Calculated properties

crystal; symmetry; case; theory; remark; result
AgAu2PdBa6; R3; -; HSE06 hybrid DFT; -; electronic density of states near the Fermi level (within about 0.4 eV) 0.575 states/eV per atom
Nb2Zr3Ge3; P63/mcm; Sn_Ge, substitution level 1/12; HSE06 hybrid DFT; -; energy of substitution 1.07 eV
RuMoHf2; P4/mmm; Hf_Ru[0], 32-atom host supercell, chemical potentials taken from the elemental phases; r2SCAN meta-GGA; -; ΔEf 2.46 eV
potassium monouranate; I4/mmm; -; HSE06 hybrid DFT; -; computed smallest direct gap 4.140 eV
Ta6C3N; R3; B_C (site 3 of 3), substitution level 1/12; HSE06 hybrid DFT; doubtful: it includes the strain energy of another functional's geometry; energy of substitution 0.38 eV
CdSiAsP; I212121; As_P[0], 32-atom supercell; PBEsol+D3; -; "computed width of the largest electronic gap close to EF 1.170 eV; computed energy of the lowest unoccupied state relative to the highest occupied state 1.170 eV"
A15 PtTi3; -; Y_Pt, 25% Y doping; PBEsol+DMFT; -; "max. long-lived d moment (PM state) 0.208 μB; max. instantaneous d moment 1.655 μB"
Mg4TeSeS10; P-1; -; PET-OMat-S (machine-learned potential); -; mean atomic volume 22.0 Å3/atom
MoSrF6; P312; Li_i[0], 24-atom supercell; PBE0; -; "computed width of the largest electronic gap close to EF 3.963 eV; computed energy of the lowest unoccupied state relative to the highest occupied state 0.167 eV; net spin magnetization integrated over the cell 7 μB; maximum local spin moment 1.513 μB"
Al4Ni2PtIr; I4mm; (100) slab, slab thickness = 6.1 Å; GGA-PBEsol; -; electronic density of states near the Fermi level (within about 0.2 eV) 0.506 states/eV per atom
AgSb2Te4; R-3m; two-dimensional structure, 2-layer slab; rVV10; -; electronic density of states near the Fermi level (within about 0.2 eV) 0.595 states/eV per atom
Al3AgLa3Ge2; P31m; V_Al[0], 27-atom supercell; r2SCAN meta-GGA; -; "average nearest-neighbor outward relaxation at the defect site 0.131 Å; largest atomic shift in the host crystal 0.226 Å"
Au4HfSc; C2/m; (010) slab, slab thickness = 7.0 Å; r2SCAN+SOC; -; computed energy gap 0.00 eV
Nb2BGe; P63/mmc; V_Nb[0], 32-atom supercell; GGA-PBEsol; -; electronic density of states near the Fermi level (within about 0.4 eV) 0.441 states/eV per atom
SnAuSb; P213; (001) slab, slab thickness = 6.6 Å; TM; doubtful: the cells may differ in a second way, such as a distortion that only some of them made, so their differences needn't come from the stated change; electronic density of states near the Fermi level (within about 0.2 eV) 0.290 states/eV per atom
Cu2AgMg; I4/mmm; (100) slab, slab thickness = 3.8 Å; EAM (force field); -; surface energy 0.86 J m-2